Simulation summary

Hf₄CN₃ (#221) | r2SCAN | lowest of the three principal plasma energies 7.54 eV | integrated solar absorptance A_sol of an optically flat surface 19 % | Q_LSP (−ε′/ε″) at 800 nm 5.27 | reflectance at 800 nm 93 % | visible light transmission (VLT) at 10 nm film thickness 67 % | polarization-dependent reflectance difference (800 nm) 0 points
VMo₁₁ (#71), wavelength: 633, thickness: 10 | r2SCAN | lowest of the three principal plasma energies 7.70 eV | reflectance at 633 nm 61 % | Q_LSP (−ε′/ε″) at 633 nm 0.02 | color coordinate L* 81 | a* (redness/greenness) 0.00 | b* value 0.00
half-Heusler MgAuSn (F-43m) | r2SCAN | lowest of the three principal plasma energies 6.76 eV | integrated solar absorptance A_sol of an optically flat surface 35 % | Q_LSP (−ε′/ε″) at 633 nm 1.30 | reflectance at 633 nm 61 % | visible light transmission (VLT) at 10 nm film thickness 68 %
PtAsS (#198), wavelength: 633, thickness: 200 | PBEsol | lowest of the three principal plasma energies 3.38 eV | reflectance at 633 nm 34 % | Q_LSP (−ε′/ε″) at 633 nm 0.00 | color coordinate L* 70 | a* (redness/greenness) -6 | b* value -2